Simulation summary

r²SCAN predicts that the (100) surface of Sr2P4O12·6H2O in P-1 (ending in Sr over O) has an out-of-plane displacement of outer strontium atoms (positive away from the slab centre) of -0.36 Å.

r²SCAN predicts that the (20-1) surface of RbNdW2O8 in C2/c (ending in O (out of 3 O) over 2 O (out of 3 O), W, O, RbNd, O, W, 3 O, 3 O and W) has an out-of-plane displacement of outer oxygen atoms (positive away from the slab centre) of -0.26 Å.

r2SCAN+U predicts that Ba₃Fe₂O₉W (101̄0) in P6₃mc, no. 186 (top layer BaO (out of Ba₂FeWO₂), then 2 O, BaFeWO (out of Ba₂FeWO₂) and 4 O) has an out-of-plane displacement of outer oxygen atoms (positive away from the slab centre) of -0.13 Å and an out-of-plane displacement of outer barium atoms (positive away from the slab centre) of -0.22 Å.

r2SCAN+rVV10 predicts that Ca₂P₂Sr (0001) in P3̄m1, no. 164 (top layer Ca, then P) has an out-of-plane displacement of outer calcium atoms (positive away from the slab centre) of 0.01 Å.

r2SCAN+rVV10 gives the (001) surface of Cu2(OH)3Cl in P21/m (ending in Cl over H) an out-of-plane displacement of outer chlorine atoms (positive away from the slab centre) of -0.11 Å.

r²SCAN predicts that Cr₂Te₃ (0001) in P3̄1c, no. 163 (top layer half a plane of Cr, then 3 Te) has an out-of-plane displacement of outer chromium atoms (positive away from the slab centre) of -0.32 Å.

r²SCAN predicts that Al₄CoCu₃ (001) in P4/mmm, no. 123 (top layer half a plane of Cu, then Al, Cu, Al and Co) has an out-of-plane displacement of outer copper atoms (positive away from the slab centre) of -0.27 Å.

r²SCAN gives C₂N₃Zr₈ (310) in C2/m, no. 12 (top layer Zr, then half a plane of Zr and N) an out-of-plane displacement of outer zirconium atoms (positive away from the slab centre) of -0.28 Å.

r2SCAN+rVV10 predicts that the (110) surface of chalcopyrite InAlAs2 in I-42d (ending in As over InAl) has an out-of-plane displacement of outer arsenic atoms (positive away from the slab centre) of 0.23 Å.

r²SCAN gives La₃Pd₄Si₄ (010) in Immm, no. 71 (top layer La₃Pd₄Si₄, then La₃Pd₄Si₄) an out-of-plane displacement of outer palladium atoms (positive away from the slab centre) of -0.22 Å.

r2SCAN+U predicts that MnO₄S (110) in Cmcm, no. 63 (top layer half a plane of Mn, then O) has an out-of-plane displacement of outer manganese atoms (positive away from the slab centre) of -1.03 Å.

r²SCAN predicts that monoclinic Cr₃Se₄ (100) (top layer Cr, then Se) has an out-of-plane displacement of outer chromium atoms (positive away from the slab centre) of -2.62 Å.